Computed values

| compound | case | functional | remark | result |
|---|---|---|---|---|
| gallium–rubidium neutral-atom pair in isolation | zero of energy at infinitely separated atoms, lowest electronic state obtained | scalar-relativistic ωB97M-V | not checked against measurements | pair potential V(r) at r = 1.2 Å 61.54 eV; pair potential V(r) at r = 1.3 Å 42.23 eV; pair potential V(r) at r = 1.4 Å 29.25 eV; pair potential V(r) at r = 1.5 Å 20.46 eV; pair potential V(r) at r = 1.6 Å 14.47 eV; pair potential V(r) at r = 1.8 Å 7.418 eV |
| V_N near the Al2O3/GaN(0001) interface | 3.5 Å into the GaN from interface 2, the N face, (000-1), of GaN against Al2O3, at a site bonded to 4 Ga, Fermi level at the VBM of GaN, against N2 molecules | HSE | one site in one model; not converged with the cell's size; not checked against measurements | E_f (q = +3) -0.47 eV |
| gaseous Mo(C2H4)(CO)2 | name: dicarbonyl(ethylene)molybdenum | ωB97X-D3(BJ) | - | Hirshfeld charge on Mo 0.51 e; Hirshfeld charge of the ethene ligand -0.14 e; sum of the C and O Hirshfeld charges in each carbonyl ligand -0.18 e |
| the gas-phase ion-pair formation e⁻ + BHCl → BH⁺ + Cl⁻ + e⁻ | - | CCSD(T)//ωB97X-D3(BJ) | not checked against measurements | thermodynamic threshold energy at 0 K 10.54 eV |
| gaseous ZnMe(OEt) | name: ethoxo(methyl)zinc | ωB97M-V//ωB97X-D3(BJ) | not checked against measurements; the ion is at best metastable | adiabatic electron affinity (AEA) -0.17 eV; vertical electron detachment energy of the anion 0.71 eV |
| Mg-doped (10-12)[1-210] symmetric tilt grain boundary in hcp Ru | substitutional at Ru site, 5.84 solute atoms/nm² | r2SCAN + Landauer transport | this method missed its lab check on pure metals' clean boundaries; may not be converged | RA_doped − RA_clean 0.352 fΩ m²; areal resistance 0.897 fΩ m²; R̄ 61.0 %; Landauer conductance divided by cross-sectional area 0.6801 ×10¹⁵ S/m² |
| a single Ru adatom on Cu(100) | - | transition-state theory on PBEsol with r2SCAN+rVV10's prefactor | the same calculation in r2SCAN+rVV10 missed its lab check on barriers | Γ_hop per path in the easiest direction at 25 °C 0.00075 s⁻¹; Γ_hop per path in the easiest direction at 100 °C 1.1 s⁻¹; Γ_hop per path in the easiest direction at 250 °C 4300 s⁻¹; Γ_hop per path in the easiest direction at 400 °C 420000 s⁻¹ |
| InMe3 adsorbed on AlN(0001), with NH2 on three in four of the top Al atoms and NH3 on the rest | 1.00 intact molecules per nm² | RPBE-D3//r2SCAN+rVV10 | not checked against measurements; the slab has an unscreened polarization field | adsorption energy E_ads (negative = exothermic) -0.75 eV |